DFT results

According to DFT (r2SCAN), Pr₄Ru₃Rh₁₂Hg₉B₈ [P6/mmm, #191] (remark: 4f moments left out) has a magnetization M of 0.0 μB/atom.

According to DFT (r2SCAN), SrCa₃CdO₅ [Cm, #8] has a magnetization M of 0.0 μB/atom.

According to DFT (r2SCAN), Cu₉Te [P4/nmm, #129] has a magnetization M of 0.0 μB/atom.

At the DFT (r2SCAN) level, Gd₂MgSiO₆ [P2₁/c, #14] shows a magnetization M of 0.0 μB/atom.

At the DFT (r2SCAN) level, NbMoBC [Cmcm] shows a magnetization M of 0.0 μB/atom.

According to DFT (r2SCAN), Mn2Co3Ge [P-3m1] has a magnetization M of 1.5 μB/atom.

According to DFT (r2SCAN), CuSb [Pmma, #51] has a magnetization M of 0.0 μB/atom.

At the r2SCAN+rVV10 level, Al₃SbP₂ [P4̄2₁m, #113] shows a magnetization M of 0.0 μB/atom.

According to DFT (r2SCAN), SrIr₄Al₂Si₂ [P4/nmm, #129] has a magnetization M of 0.0 μB/atom.

At the DFT (r2SCAN) level, Mn₇Si₂B₆ [Cmmm, #65] (remark: the magnetic order is undecided) shows a magnetization M of 0.7 μB/atom.

According to DFT (r2SCAN), ordered ThMg₀.₅Zn₀.₅AsN [P4̄m2, #115] has a magnetization M of 0.0 μB/atom.

According to DFT (r2SCAN), BiAsO₃ [I4₁md, #109] has a magnetization M of 0.0 μB/atom.